DFT-PBEsol predicts that the (110) surface of TiTaFeCo [F-43m] (4.2 Å film) has a vacuum work function of 4.3 eV.

HISS gives the (010) surface of Mn2Co3Si [Cmmm] (17.9 Å film) (remark: doubtful) a vacuum work function of 4.3 eV.